How well do first-principles methods describe EuIr2Ge2 (I4/mmm)?

### Lattice constant c
| source | value | notes |
|---|---|---|
| PBE | 10.58 Å | calculated |
| PBEsol | 10.44 Å | calculated |
| measured | 10.543 Å | CeAl2Ga2 type |

### Lattice constant a
| source | value | notes |
|---|---|---|
| PBEsol | 4.138 Å | calculated |
| PBE | 4.197 Å | calculated |
| measured | 4.172 Å | CeAl2Ga2 type |